crystal, space group, method, E_f [eV per atom]
CaGdNi2Zn, "Imm2, #44", DFT (r2SCAN), -0.28
LaMg4Ir2, "P4_2/mnm, #136", DFT (r2SCAN), -0.44
NiCu3, "P-6m2, #187", DFT (r2SCAN), 0.03
NiGeTe, "P2_1/c, #14", DFT (r2SCAN), -0.17
CaMgAuAl, "C2/m, #12", DFT (r2SCAN), -0.56
Ag2In3Ga9, Immm, DFT (r2SCAN), 0.06
Pd3Ag2Au, "P2_1/m, #11", DFT (r2SCAN), -0.09
Ta4Rh5Ir, "P-1, #2", DFT (r2SCAN), -0.58